Simulation summary

Within DFT-r2SCAN, GaAsO₄ [Cmmm, no. 65] is found to have a directional harmonic mean hole mass ⟨1/mh*⟩⁻¹ of 1.339 mₑ.